Calculated properties

Within HISS, N on O's site in bixbyite In2O3 (Ia-3) (net spin 2 μB at charge +3 and 1 μB at charge +2) (remark: from an extrapolated curve; such barriers missed their lab check, and real ones can be far lower) is found to have a classical capture barrier from the configuration-coordinate curves (electron capture at charge +3) of 0.01 eV.
Pt incorporated on the Mg sublattice in periclase (MgO) (total magnetic moment 1 μB for q = -1 and 0 μB for q = -2) was studied in DD-r2SCAN (remark: one vibration describes it poorly; such barriers missed their lab check, and real ones can be far lower), where its classical capture barrier from the configuration-coordinate curves (electron capture at charge -1) equals 0.04 eV, its Marcus capture barrier (electron capture at charge -1) equals 0.02 eV and its Marcus capture barrier (hole capture at charge -2) equals 1.97 eV.
Within HSE06, F on C's site next to a vacancy of C in 4H-SiC (P63mc) (on the quasi-cubic site of C and the quasi-cubic site of C, net spin 1 μB at charge +2 and 0 μB at charge +1, in a metastable form at charge +1) (remark: from an extrapolated curve; such barriers missed their lab check, and real ones can be far lower) is found to have a classical capture barrier from the configuration-coordinate curves (electron capture at charge +2) of 0.88 eV.
A S monovacancy in tungstenite (WS2) (P63/mmc, #194) (total magnetic moment 0 μB for q = 0 and 1 μB for q = -1) was studied in HSE06 (remark: from an extrapolated curve; such barriers missed their lab check, and real ones can be far lower), where its classical capture barrier from the configuration-coordinate curves (electron capture at charge 0) equals 0.28 eV.
Within HSE06, Mo on Sn's site in rutile SnO2 (P42/mnm) (net spin 0 μB at charge +2 and 1 μB at charge +1) (remark: such barriers missed their lab check, and real ones can be far lower) is found to have a classical capture barrier from the configuration-coordinate curves (electron capture at charge +2) of 0.16 eV, a Marcus capture barrier (electron capture at charge +2) of 0.17 eV, a classical capture barrier from the configuration-coordinate curves (hole capture at charge +1) of 0.04 eV and a Marcus capture barrier (hole capture at charge +1) of 0.03 eV.
C incorporated on the O sublattice adjacent to an O monovacancy in monoclinic HfO2 (4-fold Hf-coordinated O site (mean distance 2.20 Å) and 3-fold Hf-coordinated O site (mean distance 2.08 Å), total magnetic moment 1 μB for q = +1 and 0 μB for q = 0) was studied in r2SCAN (remark: one charge is never the lowest (negative U); such barriers missed their lab check, and real ones can be far lower), where its classical capture barrier from the configuration-coordinate curves (electron capture at charge +1) equals 1.01 eV and its Marcus capture barrier (electron capture at charge +1) equals 1.06 eV.
Within DD-r2SCAN, vanadium incorporated on the Al sublattice in 2H-AlN (total magnetic moment 2 μB for q = 0 and 3 μB for q = -1) (remark: such barriers missed their lab check, and real ones can be far lower) is found to have a classical capture barrier from the configuration-coordinate curves (electron capture at charge 0) of 0.18 eV and a Marcus capture barrier (electron capture at charge 0) of 0.15 eV.
Within DD-r2SCAN, Be incorporated on the Ga sublattice adjacent to Mg incorporated on the Ga sublattice in wurtzite GaN (total magnetic moment 1 μB for q = -1 and 0 μB for q = -2) (remark: the pair isn't bound at some charges; such barriers missed their lab check, and real ones can be far lower) is found to have a classical capture barrier from the configuration-coordinate curves (electron capture at charge -1) of 0.90 eV.
Tc on Zr's site in monoclinic ZrO2 (P21/c) (net spin 3 μB at charge 0 and 2 μB at charge -1) was studied in HISS (remark: such barriers missed their lab check, and real ones can be far lower), where its classical capture barrier from the configuration-coordinate curves (electron capture at charge 0) equals 0.23 eV and its Marcus capture barrier (electron capture at charge 0) equals 0.20 eV.
Within HISS, H at an interstitial site in B3 AlAs (total magnetic moment 1 μB for q = 0 and 0 μB for q = -1) (remark: one charge is never the lowest (negative U); from an extrapolated curve; such barriers missed their lab check, and real ones can be far lower) is found to have a classical capture barrier from the configuration-coordinate curves (electron capture at charge 0) of 0.14 eV, a Marcus capture barrier (electron capture at charge 0) of 0.20 eV, a classical capture barrier from the configuration-coordinate curves (hole capture at charge -1) of 0.00 eV and a Marcus capture barrier (hole capture at charge -1) of 0.02 eV.
Pt on Ga's site in zinc-blende GaP (F-43m) (net spin 2 μB at charge +1 and 3 μB at charge 0) was studied in HSE06 (remark: the spin is unsure; from an extrapolated curve; such barriers missed their lab check, and real ones can be far lower), where its classical capture barrier from the configuration-coordinate curves (hole capture at charge 0) equals 0.07 eV.
Re on Ti's site in tetragonal SrTiO3 (I4/mcm) (net spin 1 μB at charge +2 and 2 μB at charge +1) was studied in r2SCAN (remark: the carrier changes its orbital on the way; depends on the cell's size; may include a distortion of the host itself; from an extrapolated curve; such barriers missed their lab check, and real ones can be far lower), where its classical capture barrier from the configuration-coordinate curves (electron capture at charge +2) equals 0.01 eV and its classical capture barrier from the configuration-coordinate curves (hole capture at charge +1) equals 0.42 eV.
Ge on Si's site next to interstitial Na in α-quartz SiO2 (P3221) (net spin 0 μB at charge +1 and 1 μB at charge 0, in a metastable form at charge +1) was studied in r2SCAN (remark: one charge is never the lowest (negative U); one vibration describes it poorly; from an extrapolated curve; such barriers missed their lab check, and real ones can be far lower), where its classical capture barrier from the configuration-coordinate curves (electron capture at charge +1) equals 0.12 eV, its Marcus capture barrier (electron capture at charge +1) equals 0.07 eV and its Marcus capture barrier (hole capture at charge 0) equals 0.31 eV.
Rh incorporated on the Ti sublattice in rutile TiO2 (total magnetic moment 3 μB for q = +2 and 2 μB for q = +1) was studied in HSE06 (remark: depends on the cell's size; the host also self-traps holes; from an extrapolated curve; such barriers missed their lab check, and real ones can be far lower), where its classical capture barrier from the configuration-coordinate curves (hole capture at charge +1) equals 0.10 eV and its Marcus capture barrier (hole capture at charge +1) equals 0.06 eV.
Zr incorporated on the Sc sublattice in C-type Sc2O3 (Sc sublattice position coordinated by 6 O atoms, mean separation 2.12 Å, total spin magnetization 0 μB (charge state +1), 1 μB (charge state 0)) was studied in HSE06 (remark: one charge is never the lowest (negative U); from an extrapolated curve; such barriers missed their lab check, and real ones can be far lower), where its classical capture barrier from the configuration-coordinate curves (electron capture at charge +1) equals 0.12 eV and its Marcus capture barrier (electron capture at charge +1) equals 0.13 eV.
Within HISS, Mg incorporated on the B sublattice in c-BN (total magnetic moment 1 μB for q = 0 and 0 μB for q = -1) (remark: from an extrapolated curve; such barriers missed their lab check, and real ones can be far lower) is found to have a classical capture barrier from the configuration-coordinate curves (hole capture at charge -1) of 0.05 eV and a Marcus capture barrier (hole capture at charge -1) of 0.02 eV.
Within HISS, B incorporated on the Si sublattice adjacent to O incorporated on the N sublattice in beta-Si3N4 (N sublattice position coordinated by 3 Si atoms, mean separation 1.73 Å, total spin magnetization 0 μB (charge state 0), 1 μB (charge state -1)) (remark: one charge is never the lowest (negative U); such barriers missed their lab check, and real ones can be far lower) is found to have a classical capture barrier from the configuration-coordinate curves (electron capture at charge 0) of 0.13 eV.
A substitutional Sb dopant adjacent to C at an interstitial site in c-Si (total magnetic moment 1 μB for q = 0 and 0 μB for q = -1) was studied in r2SCAN (remark: one charge would lose its carrier to a band; such barriers missed their lab check, and real ones can be far lower), where its classical capture barrier from the configuration-coordinate curves (electron capture at charge 0) equals 0.05 eV, its Marcus capture barrier (electron capture at charge 0) equals 0.04 eV and its Marcus capture barrier (hole capture at charge -1) equals 0.79 eV.
Within HSE06, antisite Si on the Hf sublattice in zircon-type HfSiO4 (total magnetic moment 1 μB for q = +1 and 0 μB for q = 0) (remark: the same atoms are lower as another defect; such barriers missed their lab check, and real ones can be far lower) is found to have a classical capture barrier from the configuration-coordinate curves (hole capture at charge 0) of 0.02 eV and a Marcus capture barrier (hole capture at charge 0) of 0.04 eV.
Si incorporated on the As sublattice adjacent to an As monovacancy in zincblende GaAs (F-43m, #216) (total magnetic moment 0 μB for q = +2 and 1 μB for q = +1) was studied in HISS (remark: one charge is never the lowest (negative U); from an extrapolated curve; such barriers missed their lab check, and real ones can be far lower), where its classical capture barrier from the configuration-coordinate curves (hole capture at charge +1) equals 0.00 eV.
Within DD-r2SCAN, Ti incorporated on the Mo sublattice in 2H-MoS2 (total magnetic moment 0 μB for q = 0 and 1 μB for q = -1) (remark: from an extrapolated curve; such barriers missed their lab check, and real ones can be far lower) is found to have a classical capture barrier from the configuration-coordinate curves (hole capture at charge -1) of 1.52 eV.
An O monovacancy in zircon (ZrSiO4) (total spin moment of 1 μB in the -1 charge state and 0 μB in the -2 charge state, with a metastable structure in the -1 charge state) was studied in HISS (remark: the spin is unsure; a lower electronic state was found; such barriers missed their lab check, and real ones can be far lower), where its classical capture barrier from the configuration-coordinate curves (electron capture at charge -1) equals 0.03 eV and its Marcus capture barrier (electron capture at charge -1) equals 0.03 eV.
Tc incorporated on the In sublattice in zincblende InP (total magnetic moment 2 μB for q = +2 and 1 μB for q = +1) was studied in HSE06 (remark: such barriers missed their lab check, and real ones can be far lower), where its classical capture barrier from the configuration-coordinate curves (hole capture at charge +1) equals 0.01 eV and its Marcus capture barrier (hole capture at charge +1) equals 0.01 eV.
Mo incorporated on the Zn sublattice in B4 ZnO (total magnetic moment 1 μB for q = +3 and 2 μB for q = +2) was studied in DD-r2SCAN (remark: from an extrapolated curve; such barriers missed their lab check, and real ones can be far lower), where its classical capture barrier from the configuration-coordinate curves (electron capture at charge +3) equals 0.18 eV.
Within HISS, an O self-interstitial in bixbyite Y2O3 (total spin moment of 0 μB in the 0 charge state and 1 μB in the -1 charge state, with a metastable structure in the 0 charge state) (remark: a lower electronic state was found; one charge is never the lowest (negative U); one vibration describes it poorly; the host also self-traps holes; such barriers missed their lab check, and real ones can be far lower) is found to have a classical capture barrier from the configuration-coordinate curves (hole capture at charge -1) of 0.13 eV.
Within HISS, Li incorporated on the Al sublattice in α-Al2O3 (R-3c, #167) (total magnetic moment 2 μB for q = +2 and 1 μB for q = +1) (remark: such barriers missed their lab check, and real ones can be far lower) is found to have a classical capture barrier from the configuration-coordinate curves (hole capture at charge +1) of 0.11 eV.
Within HISS, F incorporated on the O sublattice adjacent to a Ga monovacancy in monoclinic Ga2O3 (Ga site with 4 O neighbours at a mean 1.84 Å and O site with 3 Ga neighbours at a mean 1.91 Å, magnetic moment 3 μ_B at q = +1 and 2 μ_B at q = 0, metastable configuration at q = +1) (remark: the carrier changes its orbital on the way; the host also self-traps holes; from an extrapolated curve; such barriers missed their lab check, and real ones can be far lower) is found to have a classical capture barrier from the configuration-coordinate curves (hole capture at charge 0) of 0.03 eV.
Within HSE06, Sn incorporated on the Ga sublattice adjacent to F at an interstitial site in InGaZnO4 (P2/m, #10) (ordered cation arrangement, net magnetization 1 μB (q = +1), 0 μB (q = 0)) (remark: one vibration describes it poorly; such barriers missed their lab check, and real ones can be far lower) is found to have a classical capture barrier from the configuration-coordinate curves (electron capture at charge +1) of 0.04 eV.
Within HISS, Sn incorporated on the Zn sublattice in zincblende ZnSe (total magnetic moment 1 μB for q = +1 and 0 μB for q = 0) (remark: from an extrapolated curve; such barriers missed their lab check, and real ones can be far lower) is found to have a classical capture barrier from the configuration-coordinate curves (electron capture at charge +1) of 0.22 eV.
Au incorporated on the Ge sublattice in argutite (GeO2) (total magnetic moment 1 μB for q = 0 and 2 μB for q = -1) was studied in r2SCAN (remark: such barriers missed their lab check, and real ones can be far lower), where its classical capture barrier from the configuration-coordinate curves (electron capture at charge 0) equals 0.05 eV, its Marcus capture barrier (electron capture at charge 0) equals 0.05 eV and its Marcus capture barrier (hole capture at charge -1) equals 0.18 eV.
Within HISS, the B–vacancy pair in diamond-cubic Ge (total magnetic moment 0 μB for q = -1 and 1 μB for q = -2) (remark: the spin is unsure; the pair isn't bound at some charges; from an extrapolated curve; such barriers missed their lab check, and real ones can be far lower) is found to have a classical capture barrier from the configuration-coordinate curves (electron capture at charge -1) of 0.29 eV.